Simulation summary

La10Sb3Te3 (space group P-62m) / r2SCAN+rVV10 / wavelength of the dip in reflectivity 540 nm / dip reflectivity R_dip 27 %
V2C (divanadium carbide) (space group P-3m1) / DFT (r2SCAN) / wavelength of the dip in reflectivity 670 nm / dip reflectivity R_dip 54 %
BMoNb (space group Cmcm) / DFT (r2SCAN) / wavelength of the dip in reflectivity 460 nm / dip reflectivity R_dip 51 %
Ni6Ti5Zn (space group Immm) / DFT (r2SCAN) / wavelength of the dip in reflectivity 630 nm / dip reflectivity R_dip 42 %